According to optB86b-vdW on r²SCAN geometries, a Na$_\text{Ta}$ center in NTa [P$\bar{6}$m2] (remark: not checked against measurements; a structure wasn't relaxed in its final electronic state) has a solution energy (against bulk Na and bulk Ta) of 3.82 eV.
According to PBEsol on r²SCAN geometries, a Mo$_\text{Ti}$ center in Si$_{2}$Ti [Cmcm] (remark: not checked against measurements) has a solution energy (against bulk Mo and bulk Ti) of 1.29 eV.
At the DFT (r2SCAN) level, a Cd$_\text{i}$ center in N$_{2}$TaTi [I4$_{1}$/amd] (an ordered alloy) (remark: not checked against measurements; it pushes an atom of Ta off its site) shows a solution energy (against bulk Cd) of 11.66 eV.
According to r²SCAN on r²SCAN+rVV10 geometries, one Ar atom in vitreous As$_{2}$Se$_{3}$ (at one cell's lowest site, centred 3.25 Å from the nearest atom of the undisturbed glass, closest contact Ar to Se 3.57 Å) (remark: not checked against measurements; a learned potential made the glass) has a solution energy (from the free gas, negative if bound) of 0.05 eV.
According to DFT (r2SCAN), a Ge$_\text{C}$ center in CNb [Fm$\bar{3}$m] (remark: not checked against measurements) has a solution energy (against bulk Ge and diamond) of 3.73 eV.
At the PBEsol on r²SCAN geometries level, Ir on C's site in HfC [Fm-3m] (rich limits set by the pure elements or spontaneous vacancies, ignoring other compounds) (remark: not checked against measurements) shows a solution energy (Hf-rich, Ir from bulk Ir) of 4.48 eV and a solution energy (C-rich, Ir from bulk Ir) of 5.70 eV.
At the RPBE on r²SCAN geometries level, Os on Ru's site in Ru2Al3 [I4/mmm] (rich limits set by the pure elements or spontaneous vacancies, ignoring other compounds) (remark: not checked against measurements) shows a solution energy (Ru-rich, Os from bulk Os) of 0.53 eV and a solution energy (Al-rich, Os from bulk Os) of -1.16 eV.
According to PBEsol on r²SCAN geometries, a Re$_\text{Zr}$ center in NZr [Fm$\bar{3}$m] (rich limits set by the pure elements or spontaneous vacancies, ignoring other compounds) (remark: not checked against measurements) has a solution energy (Zr-rich, Re from bulk Re) of 4.48 eV and a solution energy (N-rich, Re from bulk Re) of 1.51 eV.
At the DFT (r2SCAN) level, a Zr$_\text{Ni}$ center in Ni$_{2}$Si [Pnma] (the lowest of the inequivalent sites) (remark: not checked against measurements) shows a solution energy (against bulk Zr and bulk Ni) of 1.02 eV.
At the optB86b-vdW on r²SCAN geometries level, Os on Ni's site in Ni3Si [Pm-3m] (remark: not checked against measurements) shows a solution energy (against bulk Os and bulk Ni) of 1.32 eV.
At the RPBE on r²SCAN geometries level, an Os$_\text{Sc}$ center in Al$_{3}$Sc [Pm$\bar{3}$m] (rich limits set by the pure elements or spontaneous vacancies, ignoring other compounds) (remark: not checked against measurements) shows a solution energy (Al-rich, Os from bulk Os) of 0.39 eV and a solution energy (Sc-rich, Os from bulk Os) of 2.14 eV.
At the PBEsol on r²SCAN geometries level, an Ir$_\text{Si}$ center in RhSi [Pnma] (rich limits set by the pure elements or spontaneous vacancies, ignoring other compounds) (remark: not checked against measurements; may not be converged with the cell's size) shows a solution energy (Rh-rich, Ir from bulk Ir) of 2.14 eV and a solution energy (Si-rich, Ir from bulk Ir) of 3.91 eV.
According to r²SCAN+rVV10 on r²SCAN geometries, Ag dissolved interstitially in a-SiCN:H with 21% H (charge 0, mean over cells' lowest sites) (remark: not checked against measurements; the glass is a bond-switching model; charge or spin leaves the guest in some cells; the guest binds to a flaw of the glass in some cells; the glass settled further in some cells) has a solution energy (against bulk Ag) of 1.31 eV and a solution energy (against a free Ag atom) of -1.86 eV.
At the optB86b-vdW on r²SCAN geometries level, a Sc$_\text{Ti}$ center in AlNTi$_{2}$ [P6$_{3}$/mmc] (remark: not checked against measurements) shows a solution energy (against bulk Sc and bulk Ti) of 0.25 eV.
According to PBEsol on r²SCAN geometries, an Os$_\text{C}$ center in CMo [P$\bar{6}$m2] (rich limits set by the pure elements or spontaneous vacancies, ignoring other compounds) (remark: not checked against measurements) has a solution energy (Mo-rich, Os from bulk Os) of 7.15 eV and a solution energy (C-rich, Os from bulk Os) of 7.60 eV.
According to PBE0-D3(BJ) on r²SCAN+rVV10 geometries, one triplet O2 molecule in vitreous Y$_{2}$Si$_{2}$O$_{7}$ (at one cell's lowest site, centred 2.42 Å from the nearest atom of the undisturbed glass, closest contact O to O 2.53 Å) (remark: not checked against measurements; a learned potential made the glass; the search can miss sites where the gas takes an electron or reacts) has a solution energy (from the free gas, negative if bound) of 0.46 eV.